First-principles data

bare Si(001)-2×1, band of the Si-Cl stretch of Cl bonded to Si (one mode per cell) at the reacting site after the step SiH3Cl(g) → SiH2Cl* + H* (at the two atoms of one dimer (bare Si and bare Si)), 2.4 nm² cell by r2SCAN+rVV10 (remark: not checked against measurements; this method's intensities are noisy on Si and Ge, and weak ones by twofold or more; the product may have lower forms) → infrared intensity (per cell, field normal to the surface) 7.1 km/mol
Q³ α-cristobalite SiO2(101) surface (4.9 SiOH nm⁻²), band of the O-H stretch of weakly hydrogen-bonded OH bonded to Si (the lower in wavenumber of 2 such; one mode per cell) at the reacting site after the step Hf-O-H* + ZrCl4 → Hf-O-ZrCl3* + HCl (earlier: HfCl4 binds at O-H and loses Cl as HCl, then H2O replaces the grafted group's Cl with OH, releasing HCl (three times)), 1.6 nm² cell by r2SCAN+rVV10 (remark: not checked against measurements; the product may have lower forms) → infrared intensity (per cell, field normal to the surface) 170 km/mol